Compound, Symmetry, System, Functional, Remark, Result
RuNi2Si6, I4/mmm, -, rSCAN, -, density of states N(E) averaged over approximately E_F ± 0.2 eV 0.283 states/eV per atom
hexagonal SnTaTe4, "P-6m2, hexagonal", -, optB88-vdW, -, density of states N(E) averaged over approximately E_F ± 0.2 eV 0.885 states/eV per atom
tetragonal Pb2HfNbO6, "P4/mmm, tetragonal", "-3% uniaxial strain along [100], other dimensions held", DFT (LDA), -, density of states N(E) averaged over approximately E_F ± 0.2 eV 0.334 states/eV per atom; strain energy per atom 16.29 meV/atom; σ_uniaxial (tensile > 0) -13.52 GPa
CaSrAl7Ge, P4mm, on the lattice of BaSrAl7Ge, DFT-PBEsol, doubtful, density of states N(E) averaged over approximately E_F ± 0.2 eV 0.326 states/eV per atom
hexagonal In2SbBr, "P-6m2, hexagonal", -, DFT (LDA), -, density of states N(E) averaged over approximately E_F ± 0.2 eV 0.282 states/eV per atom
tetragonal PdAg3, "I4/mmm, tetragonal", +3% uniaxial strain along [001], DFT-PBE, -, density of states N(E) averaged over approximately E_F ± 0.2 eV 0.299 states/eV per atom; mean magnitude of the group velocity on the Fermi surface 9.797 10⁵ m/s; strain energy per atom 2.487 meV/atom; σ_uniaxial (tensile > 0) 1.595 GPa
cubic SrTl, "Pm-3m, cubic", -, PBE+D3, -, density of states N(E) averaged over approximately E_F ± 0.2 eV 0.575 states/eV per atom; mean magnitude of the group velocity on the Fermi surface 7.898 10⁵ m/s; G_H 14.41 GPa; modulus of elasticity (Hill average) 35.83 GPa; elastic constant C11 33.78 GPa; elastic constant C12 17.98 GPa
4H-gold, "P63/mmc, hexagonal", -1.5% uniaxial strain along [0001], DFT-PBEsol, "doubtful: the k-mesh, or the interpolation on it, may be too coarse", density of states N(E) averaged over approximately E_F ± 0.2 eV 0.295 states/eV per atom